Simulation summary

compound  space group  functional  remark  result
CdZnTe2  P3m1  r2SCAN and r2SCAN+rVV10  signs depend on the cell's orientation  electronic contribution to the Pockels coefficient r33 -5.28 pm/V; electronic contribution to the Pockels coefficient r51 1.58 pm/V; electronic contribution to the Pockels coefficient r13 1.63 pm/V; electronic contribution to the Pockels coefficient r22 0.26 pm/V
cubic sodium tetraselenophosphate  -  r²SCAN  signs depend on the cell's orientation  electronic contribution to the Pockels coefficient r41 -3.79 pm/V
Zn2In2O5  R3m  r²SCAN  signs depend on the cell's orientation  electronic contribution to the Pockels coefficient r33 0.30 pm/V; electronic contribution to the Pockels coefficient r22 -0.31 pm/V; electronic contribution to the Pockels coefficient r13 0.02 pm/V; electronic contribution to the Pockels coefficient r51 0.02 pm/V
SrBi2O4  I41  r²SCAN  signs depend on the cell's orientation  electronic contribution to the Pockels coefficient r33 -0.78 pm/V; electronic contribution to the Pockels coefficient r41 0.00 pm/V; electronic contribution to the Pockels coefficient r51 0.19 pm/V; electronic contribution to the Pockels coefficient r13 0.19 pm/V
BaSbAsO6  P312  r²SCAN  signs depend on the cell's orientation  electronic contribution to the Pockels coefficient r22 -0.40 pm/V; electronic contribution to the Pockels coefficient r41 0.00 pm/V
AgCuIn2Sn2S8  Imm2  r²SCAN  signs depend on the cell's orientation  electronic contribution to the Pockels coefficient r33 -1.60 pm/V; electronic contribution to the Pockels coefficient r23 2.04 pm/V; electronic contribution to the Pockels coefficient r13 -1.07 pm/V; electronic contribution to the Pockels coefficient r51 -1.05 pm/V; electronic contribution to the Pockels coefficient r42 2.02 pm/V
Mo2SeS3  P-6m2  r2SCAN and r2SCAN+rVV10  signs depend on the cell's orientation  electronic contribution to the Pockels coefficient r22 -0.06 pm/V
SrBe3O4  P-62c  r²SCAN  signs depend on the cell's orientation  electronic contribution to the Pockels coefficient r11 -0.36 pm/V
Ca2Si5N8  Cc  r²SCAN  signs depend on the cell's orientation  electronic contribution to the Pockels coefficient r13 0.03 pm/V; electronic contribution to the Pockels coefficient r23 -0.25 pm/V; electronic contribution to the Pockels coefficient r33 0.15 pm/V; electronic contribution to the Pockels coefficient r42 -0.24 pm/V; electronic contribution to the Pockels coefficient r62 0.13 pm/V; electronic contribution to the Pockels coefficient r11 -0.08 pm/V
SrMgH4  Cmc21  r²SCAN  signs depend on the cell's orientation  electronic contribution to the Pockels coefficient r33 -1.10 pm/V; electronic contribution to the Pockels coefficient r42 -0.08 pm/V; electronic contribution to the Pockels coefficient r13 0.03 pm/V; electronic contribution to the Pockels coefficient r23 -0.08 pm/V; electronic contribution to the Pockels coefficient r51 0.03 pm/V
CaTi2O2(PO4)2  Fdd2  r²SCAN  signs depend on the cell's orientation  electronic contribution to the Pockels coefficient r33 -2.64 pm/V; electronic contribution to the Pockels coefficient r51 -2.22 pm/V; electronic contribution to the Pockels coefficient r13 -2.04 pm/V; electronic contribution to the Pockels coefficient r23 -0.52 pm/V; electronic contribution to the Pockels coefficient r42 -0.46 pm/V
PNF2  Cmc21  r2SCAN and r2SCAN+rVV10  signs depend on the cell's orientation  electronic contribution to the Pockels coefficient r23 0.59 pm/V; electronic contribution to the Pockels coefficient r33 -1.19 pm/V; electronic contribution to the Pockels coefficient r42 0.48 pm/V; electronic contribution to the Pockels coefficient r13 0.22 pm/V; electronic contribution to the Pockels coefficient r51 0.17 pm/V
In2Te2S  Imm2  r2SCAN and r2SCAN+rVV10  signs depend on the cell's orientation  electronic contribution to the Pockels coefficient r51 5.15 pm/V; electronic contribution to the Pockels coefficient r13 4.60 pm/V; electronic contribution to the Pockels coefficient r23 -3.20 pm/V; electronic contribution to the Pockels coefficient r42 -3.74 pm/V; electronic contribution to the Pockels coefficient r33 2.18 pm/V
LiVO2(TeO3)  P212121  r²SCAN  signs depend on the cell's orientation  electronic contribution to the Pockels coefficient r41 -0.61 pm/V; electronic contribution to the Pockels coefficient r52 -0.56 pm/V; electronic contribution to the Pockels coefficient r63 -0.64 pm/V
Sr2Zn2O2TeSe  P3m1  r²SCAN  signs depend on the cell's orientation  electronic contribution to the Pockels coefficient r33 -1.24 pm/V; electronic contribution to the Pockels coefficient r51 -0.34 pm/V; electronic contribution to the Pockels coefficient r13 -0.27 pm/V; electronic contribution to the Pockels coefficient r22 -0.18 pm/V
C2H6N4O4PRb  Fdd2  r2SCAN and r2SCAN+rVV10  signs depend on the cell's orientation  electronic contribution to the Pockels coefficient r42 0.66 pm/V; electronic contribution to the Pockels coefficient r51 -0.56 pm/V; electronic contribution to the Pockels coefficient r13 -0.52 pm/V; electronic contribution to the Pockels coefficient r23 0.57 pm/V; electronic contribution to the Pockels coefficient r33 -0.03 pm/V
ZrTi2O6  Cm  r²SCAN  signs depend on the cell's orientation  electronic contribution to the Pockels coefficient r42 1.05 pm/V; electronic contribution to the Pockels coefficient r11 1.08 pm/V; electronic contribution to the Pockels coefficient r23 0.97 pm/V; electronic contribution to the Pockels coefficient r33 0.43 pm/V; electronic contribution to the Pockels coefficient r31 -0.08 pm/V; electronic contribution to the Pockels coefficient r62 0.10 pm/V
Nb2FePdSn2  I-42d  r²SCAN  signs depend on the cell's orientation  electronic contribution to the Pockels coefficient r63 1.50 pm/V; electronic contribution to the Pockels coefficient r41 1.52 pm/V
ZnInGaTeSe3  P1  r2SCAN and r2SCAN+rVV10  signs depend on the cell's orientation  electronic contribution to the Pockels coefficient r52 3.52 pm/V; electronic contribution to the Pockels coefficient r41 3.49 pm/V; electronic contribution to the Pockels coefficient r63 3.55 pm/V; electronic contribution to the Pockels coefficient r22 0.47 pm/V; electronic contribution to the Pockels coefficient r43 0.35 pm/V; electronic contribution to the Pockels coefficient r23 0.67 pm/V
La2GeWO8  I-4  r²SCAN  signs depend on the cell's orientation  electronic contribution to the Pockels coefficient r63 -0.71 pm/V; electronic contribution to the Pockels coefficient r41 -0.74 pm/V; electronic contribution to the Pockels coefficient r13 -0.06 pm/V; electronic contribution to the Pockels coefficient r51 -0.06 pm/V
Na3VO4·3H2O  R3  r²SCAN  signs depend on the cell's orientation  electronic contribution to the Pockels coefficient r22 -1.05 pm/V; electronic contribution to the Pockels coefficient r33 -0.86 pm/V; electronic contribution to the Pockels coefficient r11 -0.25 pm/V; electronic contribution to the Pockels coefficient r51 0.55 pm/V; electronic contribution to the Pockels coefficient r41 0.00 pm/V; electronic contribution to the Pockels coefficient r13 0.57 pm/V
SrCu2SiS4  I-42m  r²SCAN  signs depend on the cell's orientation  electronic contribution to the Pockels coefficient r41 0.06 pm/V; electronic contribution to the Pockels coefficient r63 0.05 pm/V
SrGa2As2O7  R32  r²SCAN  signs depend on the cell's orientation  electronic contribution to the Pockels coefficient r11 -0.87 pm/V; electronic contribution to the Pockels coefficient r41 0.00 pm/V
platinum disulphide  P63mc  r2SCAN and r2SCAN+rVV10  signs depend on the cell's orientation  electronic contribution to the Pockels coefficient r33 4.89 pm/V; electronic contribution to the Pockels coefficient r51 1.55 pm/V; electronic contribution to the Pockels coefficient r13 0.78 pm/V